[DD-PBE0 on HSE06 geometries] GaN, Fe_Ga-Mg_Ga associate, charge 0, spin 2, about Cs symmetry, nucleus: Fe with 4 N at 1.85 to 1.93 Å, part of the defect and with the most spin (remark: transition-metal guests' couplings missed their lab check; the orbital term is left out, and may be large): isotropic hyperfine constant a of iron-57 = -13.8 MHz, iron-57 axial hyperfine constant (A∥ − A_iso)/2 = -1.58 MHz